Simulation summary

## amorphous InGaZnO₄ (a-InGaZnO₄), Zn atom (neighbours O at 1.97, 1.97, 1.99 and 1.99 Å; nearest metal Zn at 2.84 Å; 4.66 Å from the defect) at an O vacancy holding one H (charge 0; as H on metal; the missing O was bonded to 1 In, 1 Ga and 2 Zn; nearest metals Ga at 2.0 Å, Zn at 2.2 Å, In at 2.3 Å, Zn at 2.4 Å and In at 3.5 Å)
r²SCAN results
remark: a learned potential made the glass; it may ionize in a larger cell; this form is never the stable one in HSE06
s-orbital spin population in the atom's PAW sphere: 0.006 electrons
l = 1 projected spin population in the atom's PAW augmentation sphere: 0.003 electrons
on-site d spin population (PAW sphere): 0.000 electrons

## amorphous Ga₂O₃ (a-Ga₂O₃), Ga atom (neighbours O at 1.82, 1.86, 1.86 and 1.87 Å; nearest metal Ga at 3.11 Å; 4.95 Å from the defect) at an O vacancy with one H 2.1 Å away (charge 0; as H on metal; the missing O was bonded to 3 Ga; the metals nearest to the vacant site are Ga at 1.1 Å, Ga at 1.8 Å, Ga at 3.0 Å, Ga at 3.5 Å and Ga at 3.7 Å)
HSE06 on r2SCAN geometries results
remark: a learned potential made the glass; this form is never the stable one in HSE06
s-orbital spin population in the atom's PAW sphere: 0.001 electrons
l = 1 projected spin population in the atom's PAW augmentation sphere: 0.001 electrons
on-site d spin population (PAW sphere): 0.000 electrons

## amorphous In-Ga-Zn-O (In:Ga:Zn = 3:1:2), H atom (neighbours Ga at 1.65 Å (which has 4 O), In at 2.38 Å (3 O); nearest O at 2.71 and 2.73 Å) at an O vacancy holding one H (charge 0; as H on metal; the missing O was bonded to 2 In and 1 Ga; nearest metals Ga at 1.8 Å, In at 2.4 Å, In at 2.5 Å, Ga at 3.1 Å and Zn at 3.2 Å)
HSE06 on r2SCAN geometries results
remark: a learned potential made the glass; it may ionize in a larger cell; this form is never the stable one in HSE06
s-orbital spin population in the atom's PAW sphere: 0.023 electrons

## amorphous Ga-Zn oxide (Ga:Zn = 5:1), H atom (neighbours Ga at 1.58 Å (which has 3 O), Ga at 1.77 Å (4 O); nearest O at 2.30 and 2.46 Å) at an O vacancy with two H 3.8 and 4.0 Å away (charge +1; as unbonded H and H on metal; the missing O was bonded to 3 Ga; the metals nearest to the vacant site are Ga at 1.7 Å, Ga at 2.1 Å, Ga at 2.5 Å, Ga at 3.0 Å and Ga at 3.4 Å)
HSE06 on r2SCAN geometries results
remark: a learned potential made the glass; this form is never the stable one in HSE06
s-orbital spin population in the atom's PAW sphere: 0.001 electrons

## non-crystalline Ga-Zn oxide of metal composition Ga:Zn = 1:2, O atom (neighbours Ga at 1.91 Å (which has 3 O), Ga at 1.92 Å (4 O), Zn at 2.03 Å (5 O), Zn at 2.07 Å (4 O); 3.08 Å from the defect) at an O vacancy holding one H (charge 0; as H on metal; the missing O was bonded to 3 Ga; nearest metals Ga at 1.7 Å, Ga at 1.9 Å, Ga at 2.3 Å, Zn at 3.4 Å and Zn at 3.7 Å)
r²SCAN results
remark: a learned potential made the glass; it may ionize in a larger cell; this form is never the stable one in HSE06
s-orbital spin population in the atom's PAW sphere: 0.010 electrons
l = 1 projected spin population in the atom's PAW augmentation sphere: 0.025 electrons